Calculated properties

bare (10-10) face of AlN, F atom (bonded to C; F-C 1.33 Å) of intact adsorbed octafluorocyclobutane, adsorption density 1.08 nm⁻²
functional: PBEsol ΔSCF on r2SCAN+rVV10 geometries
remark: not checked against measurements; less sure, as electrons probably drifted into a level that the hole pulls down
F 1s core-level shift (CLS) from the line of F bound to C in gas-phase C₄F₈: -0.58 eV

m-hafnium(IV) oxide, F_O-La_Hf pair, charge -2, on the O site with 3 Hf at 2.04 to 2.14 Å, atom: F with 3 Hf at 2.07 to 2.74 Å, 2 O at 2.29 to 2.44 Å and 1 La at 2.42 Å, part of the defect
functional: HSE06 ΔSCF on r2SCAN geometries
remark: such values missed their lab check, which had only other elements
F 1s BE shift referenced to the fluorine-on-oxygen defect with charge +1: -1.76 eV

bare (10-10) face of GaN, F atom (in F5W; bonded to W, and to Ga of the surface) of the adsorbed product of the step WF6 → WF5* + F*, adsorption density 1.01 nm⁻²
functional: PBEsol ΔSCF on r2SCAN+rVV10 geometries
remark: not checked against measurements; the product may have lower forms
F 1s core-level shift (CLS) from the line of F bound to W in gas-phase WF₆: -2.54 eV